{"formula": "CuSO4", "sg": "P-42c, No. 112", "xc": "r²SCAN", "electron mass (in the ab plane) [m_e]": 6.4, "electron mass (along c) [m_e]": 4.4}
{"formula": "ZnV2O4", "sg": "P1, No. 1", "xc": "r²SCAN+U", "electron mass (at 4° from [1−10]) [m_e]": 2.8, "electron mass (at 4° from [110]) [m_e]": 45}
{"formula": "SrRuO4Cl", "sg": "P-1, No. 2", "xc": "r²SCAN", "electron mass (at 3° from a) [m_e]": 3.4, "electron mass (at 16° from [01−1]) [m_e]": 8.9, "electron mass (at 22° from [011]) [m_e]": 28}
{"formula": "K3Sc3HfS8", "sg": "R-3m, No. 166", "xc": "r²SCAN", "electron mass (in the ab plane) [m_e]": 0.65, "electron mass (along c) [m_e]": 1.5}